Calculated properties

Formula, Space group, System, Method, Magnetic moment per atom [Bohr magnetons per atom], experiment
CrFeCoZn, F4̄3m, "(110) slab, thickness t = 4.1 Å", DFT-PBEsol, 1.62, -
Co₃ZnF₈, P2/m, -, DFT-PBE, 0.75, -
lithium iron arsenide, P4/nmm, "(100) slab, thickness t = 3.8 Å", DFT (r2SCAN), 0.85, -
Ni₃Fe, I4/mmm, "(100) slab, thickness t = 7.1 Å", DFT-PBE, 1.24, -
FeCo₃PtNi₃, P4̄m2, -, DFT-PBEsol, 1.27, -
VCrP₂Se₈, C2, "two-dimensional crystal, 2L", hybrid DFT (HSE06), 0.42, -
Fe₂Co₃, C2/m, "(001) slab, thickness t = 11.9 Å", DFT-PBEsol, 2.03, -
Fe₂SeTe, P6̄m2, "(112̄0) slab, thickness t = 8.0 Å", DFT-PBE, 1.56, -
L10 NiPd, P4/mmm, "(110) slab, thickness t = 3.8 Å", DFT-PBEsol, 0.58, -
MgCdCr₄Se₈, F4̄3m, -, PBEsol+U, 0.86, -
Cu2Sb-type manganese aluminum germanide, -, "(100) slab, thickness t = 3.9 Å", DFT (LDA), 1.07, -
SmPd₂Ga₂, I4/mmm, -, DFT (LDA), 1.19, -
VNbO4, Imm2, "(100) surface, 6.0 Å film", DFT-PBE, 0.33, -
FeCo₂, P6̄m2, "(112̄0) slab, thickness t = 4.9 Å", DFT (LDA), 2.04, -
B2 CoFe, Pm3̄m, -, DFT-PBE, 2.26, saturation moment per atom = 2.4 μB (nearly complete atomic order)
C1b NiMnSb, -, "(110) slab, thickness t = 10.4 Å", DFT-PBEsol, 1.33, -